1. monoclinic indium gallium zinc oxide (InGaZnO4) in P2/m, Si_{Ga} defect, Ga and Zn ordered in rows, charge +1, atom: O with 1 Si at 1.67 Å, 1 Ga at 2.00 Å and 1 Zn at 2.10 Å, 1.7 Å from the defect: HSE06 ΔSCF on r2SCAN geometries (remark: such values missed their lab check) O 1s core-level shift relative to the same site in the perfect crystal 1.07 eV, O 1s core-level binding energy shift relative to the average over O sites in the perfect crystal 1.34 eV
2. bare W(110), O atom (bonded to H and C, and to W of the surface) of intact adsorbed BuOH, coverage 0.88 per nm²: PBEsol ΔSCF on r2SCAN+rVV10 geometries (remark: not checked against measurements) core-level O 1s binding-energy shift (relative to O bonded to H and C in gaseous BuOH, after adding the adsorbate-free surface's work function) -0.25 eV
3. α-cristobalite SiO2(101) slab with single (Q3) silanols at a coverage of 4.9 nm⁻², O atom (in Cl3H2HfO3Zr; bonded to H, Zr and Hf) of the adsorbed product of the step Zr-O-H* + HfCl4 → Zr-O-HfCl3* + HCl (earlier: ZrCl4 binds at O-H and loses Cl as HCl, then H2O replaces the grafted group's Cl with OH, releasing HCl (three times)), coverage 0.61 per nm²: PBEsol ΔSCF on r2SCAN+rVV10 geometries (remark: not checked against measurements; the product may have lower forms) XPS chemical shift of O 1s vs. O bonded to 2 H in H2O(g) -1.45 eV
4. fluorinated wurtzite ZnO(10-10), with 11.9 F per nm², O atom (in CHO2; bonded to C, and to Zn of the surface) of reacted HCOOH (split into CHO2 (on Zn) and H (on O)), coverage 0.75 per nm²: PBEsol ΔSCF on r2SCAN+rVV10 geometries (remark: not checked against measurements; the surface is metastable, as it has a lower form; other products may be lower) chemical shift ΔE_b of the oxygen 1s binding energy relative to oxygen bonded to carbon in HCOOH vapour -0.27 eV